r2SCAN+rVV10 on r2SCAN geometries gives an Rh atom dissolved interstitially in amorphous Ge₂As₃Se₅ (in charge state -1, EF = (E_VBM + E_CBM)/2, averaged over the most favourable site per cell) (remark: not checked against measurements; a learned potential made the glass; the guest binds to a flaw of the glass in some cells; the glass settled further in some cells) a solution energy referenced to bulk Rh of -0.21 eV and a solution energy with a gas-phase Rh atom as reference of -6.00 eV.

RPBE at r2SCAN's lattice predicts that the nitrogen–selenium complex (N(As)–Se(As)) in zinc-blende gallium arsenide (charge +1, Cs symmetry, local vibrational mode: the 3rd highest of 3) has a vibrational wavenumber in the harmonic approximation using a cell with 64 sites and a single k point of 433 1/cm.